Simulation summary

Calculations on CoNiSi [F$\bar{4}$3m] with DFT (PBEsol) yield a largest local spin magnetic moment μ$_{spin}$ of 0.938 μ_B.

Calculations on Nb substituting for Ti in pyrochlore La2Ti2O7 [Fd-3m] (1 in 8) with r2SCAN meta-GGA yield a cell parameter a of 10.47 Å, a ⟨d⟩ from the doped site to its 6 NNs of 2.001 Å and an atomic volume change ΔΩ/Ω$_0$ of 1.206 %.

With HSE06 hybrid DFT, we obtain for a sheet of Bi2Te3 an ionization energy of 5.89 eV.

With DFT (PBE), we obtain for AuPdSn$_2$ [P$\bar{3}$m1] a theoretical bandgap of 0.00 eV.

With HSE03, we obtain for GeSe$_8$Sn$_3$ [P$\bar{3}$m1] a theoretical bandgap of 0.51 eV.

With DFT (PBEsol), we obtain for ThCr2Si2-type As$_2$BaPd$_2$(1 0 0) surface [I4/mmm] (film 4.5 angstroms in thickness) a vacuum work function of 3.46 eV.

With DFT (PBEsol), we obtain for GeNi$_2$SiTi$_2$(0 1 0) surface [P2$_1$/m] (film 5.5 angstroms in thickness) a vacuum work function of 4.60 eV.

Calculations on CN$_2$Ta$_6$ [P$\bar{3}$1m] with DFT (PBE) yield a density of states within about 0.4 eV of the Fermi energy of 0.329 states/eV per atom.

Calculations on AlSnN2Br [I-4m2] with r2SCAN meta-GGA (remark: doubtful) yield a reciprocal of the direction-averaged inverse hole effective mass of 0.992 m0.

Calculations on Na4TiO4 [P-1] with DFT (PBEsol) yield a mean atomic volume of 14.0 Å³ per atom.

Calculations on the (010) surface of Y2AlSnSi2 [C2/m] (6.2 Å film) with revPBE yield a surface energy per unit area of 0.86 J/m^2.

With DFT (PBEsol), we obtain for AlNi$_2$Y$_2$ [Immm] a mean atomic volume of 18.2 Å³ per atom.

Calculations on a freestanding sheet of Mn$_2$PSbSe$_6$ with HSEsol yield a largest local spin magnetic moment μ$_{spin}$ of 4.219 μ_B.

Calculations on AsCd [Pbca] with DFT (PBE) yield a theoretical bandgap of 0.17 eV.

With DFT (PBE), we obtain for a substitutional manganese impurity at the titanium site ($\mathrm{Mn_{Ti}}$) in H-phase AlCTi$_2$ (site fraction 1/16) a density of states within about 0.4 eV of the Fermi energy of 0.432 states/eV per atom, an electron spin polarization in an energy window around E$_F$ of 8.55 %, a net μ$_{spin}$ per cell of 1.719 μ_B and a largest local spin magnetic moment μ$_{spin}$ of 1.746 μ_B.

Calculations on caesium hexafluoroantimonate(11$\bar{2}$0) surface [R$\bar{3}$] (film 4.1 angstroms in thickness) with DFT (PBE) yield an ionization energy of 9.27 eV.